First-principles data

compound, space group, method, density of states at the Fermi energy including spin-orbit interaction [per eV per atom]
Zr2Sb, C2/m, DFT (r2SCAN), 0.53
Ba4RhSb, C2/c, DFT (r2SCAN), 0.64
GeLa2Rh4Sn3, P-4m2, DFT (r2SCAN), 0.60
Au2InMgSr, I-4m2, DFT (r2SCAN), 0.51